We ran DFT-HSE06 on Al_i migration in cubic BAs in No. 216 (path: the lowest for long-range travel, charge +3) (remark: not checked against measurements) and found that its Em is 2.21 eV, its volume of migration, defined as +∂Em/∂p is 4.2 Å³, its slope of migration energy vs. tensile biaxial strain in the (001) plane is -58 meV/%, its smallest signed change in migration barrier per unit tensile strain over all orientations, uniaxial stress along [110] is -59 meV/% and its upper limit over orientations of the slope of hopping barrier versus tensile strain, uniaxial loading along [110] is 2 meV/%.
When diffusion of the interstitial C along the coincidence interface of NiAl(110) with Si-terminated 3C-SiC(111) (matched at 10:14 surface cells, rotated by 10.9°, SiC strained by 1.4% and -0.6%) is calculated with RPBE (remark: the same calculation in r2SCAN missed its lab check; an idealized interface), the activation energy for migration along [001] is 1.98 eV, the activation energy for migration along [1-10] is 1.69 eV, the lowest-direction migration energy relative to bulk is 1.29 eV and the migration barrier in the easiest direction minus the bulk's, plus the segregation energy is -0.68 eV.
When Cr migration by the interstitial mechanism in Mo2N in I41/amd is calculated with RPBE on r2SCAN geometries (remark: not checked against measurements; the host's order may not be its lowest; the perfect host can distort, which makes this less sure), the Em along [001] is 0.20 eV, the 3D migration barrier is 0.32 eV and the solution energy at the highest saddle point, relative to bulk Cr is 4.55 eV.
When Os_i migration in Ta2N (tantalum nitride) in No. 162 is calculated with DFT-r2SCAN (remark: not checked against measurements), the barrier to migration parallel to the (001) plane is 2.33 eV, the 3D migration barrier is 2.95 eV and the solution energy at the highest saddle point, relative to bulk Os is 8.51 eV.
We ran DFT-r2SCAN on In migration by the interstitial mechanism in zinc-blende AlAs in F-43m (path: the lowest for long-range travel, charge +1) (remark: not checked against measurements) and found that its Em is 0.63 eV.
We ran PBEsol on r2SCAN geometries on Sn migration by the vacancy mechanism in WC in P-6m2 (on C's site, paired with a vacancy of C) (remark: not checked against measurements; an upper bound; activation energies built on it missed their lab check) and found that its barrier to migration parallel to the (001) plane is 3.68 eV, its upper bound on the 3D migration barrier is 5.60 eV and its energy of the highest solute–vacancy exchange transition state above the lowest-energy solute–vacancy pair is 3.21 eV.
We ran PBEsol on r2SCAN geometries on Ir_i migration in Ta2C (tantalum carbide) in No. 164 (remark: not checked against measurements) and found that its barrier to migration parallel to the (001) plane is 3.57 eV, its upper bound on the 3D migration barrier is 3.94 eV and its solution energy at the highest saddle point, relative to bulk Ir is 8.72 eV.
When diffusion of the pair of substitutional Mo and a vacancy on Ni sites along the (110) twin boundary in MnP-type NiSi is calculated with DFT-r2SCAN (remark: not checked against measurements), the activation energy for migration along [001] is 2.34 eV, the activation energy for migration along [1-10] is 2.34 eV, the lowest-direction migration energy relative to bulk is 0.25 eV and the migration barrier in the easiest direction minus the bulk's, plus the segregation energy is -0.72 eV.
When Be_i migration in Ta in No. 136 is calculated with PBEsol on r2SCAN geometries (remark: not checked against measurements; activation energies built on it missed their lab check), the 3D migration barrier is 0.89 eV.
When diffusion of the O self-interstitial along the (100) twin boundary in monoclinic HfO2 (charge -2) is calculated with DD-PBE0 (remark: the same calculation in r2SCAN missed its lab check; no finite-size charge correction), the activation energy for migration along [010] is 0.61 eV, the activation energy for migration along [001] is 0.22 eV and the lowest-direction migration energy relative to bulk is -0.02 eV.
When the Si vacancy on Ru/Si-terminated Pnma Ru2Si(100) (ideal cut, lowest-energy termination) is calculated with DFT-PBEsol (remark: the same calculation in r2SCAN missed its lab check on pure metals' adatoms; its lowest form is Ru vacancy plus Ru on Si's site; a lower path may exist; a lower form of the defect may exist; may depend on the cell's size; may not be converged with the cell's size; this ideal face wouldn't be stable in equilibrium), the Em (∥ [010]) is 1.89 eV, the activation energy for diffusion along [010] (formation + migration), stoichiometric crystal at 300 °C is 3.23 eV and the ΔE_mig (∥ [010], relative to lowest metastable state on path) is 1.61 eV.
We ran DFT-r2SCAN on vacancy-assisted Ag migration in Os in No. 194 (on Os's site, paired with a vacancy of Os) (remark: not checked against measurements) and found that its barrier to migration parallel to the (001) plane is 3.16 eV, its upper bound on the 3D migration barrier is 3.34 eV, its energy of the highest solute–vacancy exchange transition state above the lowest-energy solute–vacancy pair is 1.54 eV and its impurity–vacancy binding energy (positive if attractive) is 0.56 eV.
We ran DFT-r2SCAN on diffusion of the interstitial N along the (211) twin boundary in C11b WSi2 (remark: not checked against measurements) and found that its activation energy for migration along [1-20] is 1.21 eV, its activation energy for migration along [21-5] is 1.21 eV, its lowest-direction migration energy relative to bulk is 0.32 eV and its migration barrier in the easiest direction minus the bulk's, plus the segregation energy is -1.92 eV.
When diffusion of the pair of substitutional Cu and a vacancy on Co sites in bulk fluorite CoSi2 is calculated with DFT-PBEsol (remark: not checked against measurements), the migration energy barrier is 2.73 eV.
When diffusion of the pair of substitutional Ru and a vacancy on Al sites along the Σ5 (210)[001] symmetric tilt grain boundary in L12 Al3Sc is calculated with RPBE (remark: not checked against measurements), the activation energy for migration along [001] is 1.51 eV.
We ran PBEsol on r2SCAN geometries on vacancy-assisted Rh migration in NbC (niobium carbide) in No. 225 (on Nb's site, paired with a vacancy of Nb) (remark: not checked against measurements; the ideal crystal is unstable in this method; activation energies built on it missed their lab check) and found that its 3D migration barrier is 4.58 eV and its energy of the highest solute–vacancy exchange transition state above the lowest-energy solute–vacancy pair is 2.30 eV.
We ran RPBE on r2SCAN geometries on Pd_i migration in Nb4N3 (niobium nitride) in No. 139 (remark: not checked against measurements) and found that its barrier to migration parallel to the (001) plane is 3.00 eV, its upper bound on the 3D migration barrier is 3.72 eV and its solution energy at the highest saddle point, relative to bulk Pd is 6.92 eV.
When Fe_i migration in MoP (molybdenum phosphide) in No. 187 is calculated with DFT-r2SCAN (remark: not checked against measurements), the Em along [001] is 1.52 eV, the 3D migration barrier is 2.70 eV and the solution energy at the highest saddle point, relative to bulk Fe is 5.10 eV.
When vacancy-assisted Pd migration in W in No. 223 (on W's site, paired with a vacancy of W) is calculated with optB86b-vdW on r2SCAN geometries (remark: not checked against measurements), the 3D migration barrier is 3.10 eV, the energy of the highest solute–vacancy exchange transition state above the lowest-energy solute–vacancy pair is 2.34 eV and the impurity–vacancy binding energy (positive if attractive) is 0.28 eV.
We ran DFT-HSE06 on diffusion of the interstitial H along the Σ5 (001) twist grain boundary in diamond-cubic Si (charge -1) (remark: not checked against measurements; no finite-size charge correction) and found that its activation energy for migration along [310] is 0.79 eV.
We ran PBEsol on r2SCAN geometries on vacancy-assisted Co migration in intermetallic AuAl2 in No. 225 (on Al's site, paired with a vacancy of Al) (remark: not checked against measurements; activation energies built on it missed their lab check) and found that its 3D migration barrier is 1.31 eV and its energy of the highest solute–vacancy exchange transition state above the lowest-energy solute–vacancy pair is 1.31 eV.
When Re migration by the vacancy mechanism in IrAl in Pm-3m (on Ir's site, paired with a vacancy of Ir) is calculated with RPBE on r2SCAN geometries (remark: not checked against measurements; an upper bound; activation energies built on it missed their lab check), the 3D migration barrier is 5.15 eV and the energy of the highest solute–vacancy exchange transition state above the lowest-energy solute–vacancy pair is 4.91 eV.
We ran PBEsol on r2SCAN geometries on Ga_i migration in TiSi2 (titanium silicide) in No. 63 (axes a < c < b) (remark: not checked against measurements) and found that its Em along [100] is 1.11 eV, its barrier to migration parallel to the (010) plane is 1.17 eV, its 3D migration barrier is 2.24 eV, its solution energy at the highest saddle point, relative to bulk Ga is 5.43 eV, its ΔE (true interstitial − most stable form, on a host atom's site) is 0.37 eV and its activation energy for migration as a true interstitial, with no stop on a host atom's site is 2.00 eV.
When Si migration by the interstitial mechanism in Ta2AlC in P63/mmc is calculated with DFT-r2SCAN (remark: not checked against measurements), the barrier to migration parallel to the (001) plane is 0.43 eV, the upper bound on the 3D migration barrier is 7.21 eV and the solution energy at the highest saddle point, relative to bulk Si is 2.44 eV.